DFT results

At the the mean of r2SCAN and BEEF-vdW level, oxygen on Ir(111) at +1.3% strain shows a O adsorption energy at 1/4 ML of -1.68 eV, a O adsorption energy from 1/4 to 1/2 ML of -1.37 eV, a O adsorption energy from 1/2 to 1 ML of -0.55 eV, a change in work function at 1/4 ML of 0.16 eV, a upright O vibration at 1/4 ML of 466 cm⁻¹ and an energy of swapping the top two layers under oxygen of 0.00 eV/atom.